1. Sn4S5Se3 in Pm, neutral Se-on-Sn antisite (site 3 of 4), 24-atom cell: PBE+D3(BJ) mean outward relaxation of the nearest neighbours around the defect -0.026 Å, maximum atomic displacement in the host lattice 0.061 Å
2. ZrHfAl4C5 in R3m, neutral Hf-on-Al antisite (Hf_Al) (site 2 of 4), 33-atom supercell: PBEsol mean outward relaxation of the nearest neighbours around the defect 0.088 Å, maximum atomic displacement in the host lattice 0.138 Å
3. MoTi3Si4 in Pmmm, neutral vacant Ti site (Va_Ti) (site 1 of 3), biaxial ε_∥ = -1.5%, (010) plane in the ordered lattice's basis, cell size 32 atoms: PBEsol mean outward relaxation of the nearest neighbours around the defect -0.051 Å, maximum atomic displacement in the host lattice 0.151 Å
4. AlW2Hf2C3 in P-3m1, neutral vacant Al site (Va_Al), 48-atom supercell: PBE mean outward relaxation of the nearest neighbours around the defect 0.019 Å, maximum atomic displacement in the host lattice 0.135 Å